At the OFR2 level, the Zr-Sc-Cd compound Zr3ScCd4 [I4mm] (constrained to the Zr3ScAu4 lattice) shows a D(E) averaged from about 0.2 eV below to about 0.2 eV above EF of 0.539 states/eV per atom.

According to rVV10, BiAsSeTe2 [R-3m] (constrained to the BiSbSeTe2 lattice) has a D(E) averaged from about 0.2 eV below to about 0.2 eV above EF of 0.052 states/eV per atom.

At the HSE06 hybrid DFT level, Pt (platinum) (+2.25% biaxial strain parallel to (111), zero out-of-plane strain) shows a D(E) averaged from about 0.2 eV below to about 0.2 eV above EF of 1.415 states/eV per atom and an average band velocity magnitude at EF of 4.979 10⁵ m/s.

According to DFT-LDA, the Ta-Nb-V compound Ta2Nb3V [R-3m] has a D(E) averaged from about 0.2 eV below to about 0.2 eV above EF of 0.985 states/eV per atom.

At the MS1 level, Cu4S3O [I-42m] (at 7.5 gigapascals) shows a D(E) averaged from about 0.2 eV below to about 0.2 eV above EF of 0.411 states/eV per atom.

According to AM05, the Pt-Pd-Cu compound PtPdCu6 [P4/mmm] has a D(E) averaged from about 0.2 eV below to about 0.2 eV above EF of 0.413 states/eV per atom.

According to r2SCAN+SOC, ZrTaFe2 [P4/mmm] has a D(E) averaged from about 0.2 eV below to about 0.2 eV above EF of 0.679 states/eV per atom, a largest single-site spin moment (m_max) of 1.440 Bohr magnetons and a max. abs. orbital moment on a single atom of 0.028 Bohr magnetons.

According to DFT (PBEsol), the Zr-V-Al compound Zr2VAl3 [R-3m] has a D(E) averaged from about 0.2 eV below to about 0.2 eV above EF of 1.010 states/eV per atom, a spin polarization around the Fermi energy of -2.03 %, an arithmetic mean of the Voigt and Reuss shear moduli of 84.53 GPa, a Young's modulus (Voigt–Reuss–Hill average) of 207.7 GPa, a C11 of 231.9 GPa and a C12 of 67.59 GPa.

According to WC, the Nb-Hf compound Nb5Hf [C2/m] (under uniaxial strain of -1% in the [100] direction) has a D(E) averaged from about 0.2 eV below to about 0.2 eV above EF of 1.491 states/eV per atom.

At the HSE06 hybrid DFT level, HfPtGe2 [P4/nmm] (on the lattice of HfCoGe2) shows a D(E) averaged from about 0.2 eV below to about 0.2 eV above EF of 0.312 states/eV per atom.

According to r2SCAN meta-GGA, TaPt5 [C2/m] has a D(E) averaged from about 0.2 eV below to about 0.2 eV above EF of 0.617 states/eV per atom.

At the DFT (PBEsol) level, La2NiP2 (lanthanum nickel phosphide) [I4/mmm] shows a D(E) averaged from about 0.2 eV below to about 0.2 eV above EF of 0.291 states/eV per atom, a C11 of 133.7 GPa, a C12 of 73.01 GPa, a C13 of 3.74 GPa, a C33 of 153.5 GPa and a C44 of -6.08 GPa.